Simulation summary

| compound | case | method | remark | result |
|---|---|---|---|---|
| amorphous In2O3 | O atom (bonded to 4 In at 2.15 to 2.32 Å), sample 7, generated by quenching, no defect introduced | r2SCAN with semicore states | such values missed their lab check; a learned potential made the glass | quadrupole coupling C_Q of ¹⁷O -1.58 MHz |
| amorphous In-Ga-O with In:Ga = 1:2 | O atom (bonded to 3 Ga; 3.56 Å from the defect) at interstitial H (charge +1; as a hydroxyl; nearest metals Ga at 2.5 Å, Ga at 2.7 Å, Ga at 2.7 Å, In at 2.7 Å and Ga at 3.3 Å) | r²SCAN | such values missed their lab check; a learned potential made the glass | quadrupole coupling C_Q of ¹⁷O 6.63 MHz; field-gradient asymmetry η 0.40 |
| amorphous Ga-Zn-O with Ga:Zn = 1:2 | O atom (bonded to 1 Ga and 2 Zn; 2.85 Å from the defect) at an O vacancy holding one H (charge -1; as H on metal; the missing O was bonded to 4 Zn; nearest metals Zn at 1.8 Å, Zn at 1.8 Å, Zn at 2.0 Å, Zn at 2.2 Å and Ga at 3.1 Å) | HSE06 on r2SCAN geometries | such values missed their lab check; a learned potential made the glass; it may ionize in a larger cell; metals trap two of the electrons, and in HSE06 such forms are almost never as stable as charge +1 | quadrupole coupling C_Q of ¹⁷O 5.16 MHz |
| amorphous In-Ga-Zn oxide (In:Ga:Zn = 10:1:1) | O atom (bonded to 3 In and 1 Zn; 2.86 Å from the defect) at an O vacancy (charge +2; the missing O was bonded to 4 In; nearest metals In at 2.1 Å, In at 2.4 Å, In at 2.4 Å, In at 2.7 Å and In at 3.6 Å) | LAK on r2SCAN geometries | such values missed their lab check; a learned potential made the glass | quadrupole coupling C_Q of ¹⁷O 2.66 MHz |